Simulation summary

1. RhSr2TeO6 (C2/m): r²SCAN separation of the two highest valence bands in the VBM spin channel 0.10 eV
2. MgIrF6 (magnesium iridium fluoride) (P312): r²SCAN separation of the two highest valence bands in the VBM spin channel 0.00 eV
3. Mn2SiSe4 olivine: r²SCAN separation of the two highest valence bands in the VBM spin channel 0.30 eV
4. EuTiF6 (europium titanium fluoride) (Fm-3m): r²SCAN separation of the two highest valence bands in the VBM spin channel 0.00 eV
5. Rb2Y2NpO6 (rubidium yttrium neptunium oxide) (C2/m): r²SCAN separation of the two highest valence bands in the VBM spin channel 0.08 eV
6. Li4Y3NpSe8 (lithium yttrium neptunium selenide) (R-3m): r²SCAN separation of the two highest valence bands in the VBM spin channel 0.00 eV
7. MnInB2O6 (P-1): r2SCAN+U separation of the two highest valence bands in the VBM spin channel 0.67 eV
8. TiCrGeO6 (P42nm): r2SCAN+U separation of the two highest valence bands in the VBM spin channel 0.09 eV
9. NiOsF6 (R-3): r2SCAN+U separation of the two highest valence bands in the VBM spin channel 0.50 eV
10. SnVO4 (tin vanadium oxide) (I41md): r2SCAN+U separation of the two highest valence bands in the VBM spin channel 0.16 eV
11. Fr2KMoCl6 (Fm-3m): r2SCAN+U+rVV10 separation of the two highest valence bands in the VBM spin channel 0.00 eV
12. Rb2LiTiSb2 (Ibam): r2SCAN+rVV10 separation of the two highest valence bands in the VBM spin channel 0.00 eV
13. CaLa2Fe3O9 (calcium lanthanum iron oxide) (Pnma): r2SCAN+U separation of the two highest valence bands in the VBM spin channel 0.05 eV
14. MnPb3Br6Cl2 (C2/m): r2SCAN+U+rVV10 separation of the two highest valence bands in the VBM spin channel 0.00 eV
15. CsGdZnS3 (cesium gadolinium zinc sulfide) (Cmcm): r2SCAN+rVV10 separation of the two highest valence bands in the VBM spin channel 0.00 eV
16. Ba2AgP2O8 (C2/m): r²SCAN separation of the two highest valence bands in the VBM spin channel 0.72 eV